Simulation summary

LAK + defect scattering theory predicts that a Mg substitutional on Ni in Al3Ni2 [P-3m1] (remark: not checked against measurements) has an orientationally averaged specific residual resistivity (dilute limit) of 7.35 μΩ cm per at.%.
r2SCAN meta-GGA gives a Cd substitutional on Si in beta-silicon carbide (charge state +1, 3 unpaired electrons) an on-site spring constant k_min of cadmium in the most compliant direction of 12.2 eV/Å², an on-site force constant of Cd along the intermediate principal axis of 12.6 eV/Å² and an on-site spring constant k_max of cadmium in the direction of greatest stiffness of 12.6 eV/Å².
r²SCAN+rVV10//rev-vdW-DF2 predicts that CCHCHO(ads) → CCHCO(ads) + H(ads) on the Ru(0001) surface (remark: the same calculation in rev-vdW-DF2 missed its lab check) has a barrier height from the adsorbed reactant to the transition state of 0.31 eV.
r2SCAN meta-GGA predicts that an O atom (bonded to 2 In and 2 Ga; 3.05 Å from the defect) at an O vacancy (charge 0; the missing O was bonded to 1 In and 2 Ga; nearest metals Ga at 1.6 Å, In at 1.7 Å, Ga at 2.4 Å, Zn at 2.6 Å and In at 3.4 Å) in amorphous 3:1:1 indium-gallium-zinc oxide (remark: such values missed their lab check; a learned potential made the glass) has a C_Q (e²qQ/h) of ¹⁷O of 2.44 MHz and an asymmetry parameter η of the electric field gradient tensor of 0.57.
rev-vdW-DF2 gives CHCHCHCHCH on the Al/Rh-terminated (110) surface of RhAl a Bader charge on the adsorbate (net) of -1.73 e, a ΔΦ upon adsorption (1 adsorbate per 1.01 nm²) of -0.60 eV and a top harmonic vibrational frequency of the adsorbed species of 3021 cm^-1.
r2SCAN meta-GGA predicts that Ge on Li's site in ferroelectric LiTaO3 [R3c] has a nearest-neighbour Ge–O distance, charge state +3 of 1.88 Å, a germanium displacement from the lattice site in the +3 charge state of 0.20 Å, a nearest-neighbour Ge–O distance, charge state +1 of 2.18 Å and a germanium displacement from the lattice site in the +1 charge state of 0.13 Å.
RPBE//r²SCAN+rVV10 gives the removal of one surface atom as TiH(g) on H/TiN(100) with 8.4 H atoms nm⁻² adsorbed on the originally clean surface (0.71 nm^2 surface supercell) (remark: not checked against measurements; a rebuilt layer, which a real surface needn't reach; an upper bound) an energy required for removal at the least strongly held site found, any ligands being taken from the surface of 6.70 eV.
ωB97X-D3(BJ) gives gaseous LaI2(OH)⁺ (doublet, rearranged, cation of: hydroxodiiodolanthanum) a zero-point energy of 0.375 eV, an ω_min (harmonic) of 62 cm^-1 and a harmonic wavenumber of the highest-frequency mode of 3916 cm^-1.
rev-vdW-DF2//r²SCAN+rVV10 predicts that the reaction O-H* + Ru(EtCp)2 → O-Ru(EtCp)* + EtCpH (Ru(EtCp)2 = bis(ethylcyclopentadienyl)ruthenium) at a full inhibitor layer of (dimethylamino)trimethylsilane (bound by SiMe3(NMe2) + H* → SiC3H9* + C2H7N; 2.0 per nm²) on β-Si3N4(0001) with 6.0 OH and 6.0 NH per nm² (1.50 nm² cell) (remark: not checked against measurements; an unconfirmed saddle; the slab has a lower form) has a transition-state energy relative to the separated reactants of 2.89 eV, an Ea from the adsorbed state of 3.45 eV and a transition-state energy difference between the inhibited and uninhibited surfaces (inhibited − uninhibited, each at its best site) of 2.04 eV.
optB88-vdW//rev-vdW-DF2 predicts that oxygen-assisted abstraction Mo(CO)6* + O* → Mo(CO)5* + CO2* on Mo(110) precovered with 9.1 O per nm² (cell cross-section 1.75 nm^2) (remark: the same calculation in rev-vdW-DF2 missed its lab check on clean surfaces' barriers; the barrier may be too high, as the path starts above the reactants' lowest state; the saddle has no imaginary mode on a rigid slab) has a ΔE‡ from the separately adsorbed reactants of 2.33 eV.
transition-state theory on r²SCAN+rVV10 predicts that one CH4 molecule in phosphosilicate glass with one P to eight Si (modelled as Si32P4O74) (at one cell's bottleneck, centred 2.08 Å from the nearest atom of the undisturbed glass, closest contact H to O 2.08 Å) (remark: not checked against measurements; the glass is a bond-switching model; uncertain by an order of magnitude or more; a real film may be far more permeable) has a log₁₀[P/(mol m⁻¹ s⁻¹ Pa⁻¹)] (that cell, dilute gas, 25 °C) of -36.4, a log₁₀[P/(mol m⁻¹ s⁻¹ Pa⁻¹)] (that cell, dilute gas, 200 °C) of -28.5, a log₁₀[P/(mol m⁻¹ s⁻¹ Pa⁻¹)] (that cell, dilute gas, 400 °C) of -24.5 and a log₁₀[P/(mol m⁻¹ s⁻¹ Pa⁻¹)] (that cell, dilute gas, 900 °C) of -20.3.
r²SCAN+rVV10 predicts that Pca2₁ ZrO2 with Al on 12.5% and Nb on 12.5% of the cation sites (stress-free, one SQS (Zr24Al4Nb4O64), homogeneous switching, polar layers become spacers and spacers become polar) (remark: this method missed its lab check; real films switch at far lower fields) has an intrinsic coercive field for forward switching, from the steepest slope of the energy path of 5.8 MV/cm and an intrinsic coercive field from max. dE/dP along the path, backward switching of 5.2 MV/cm.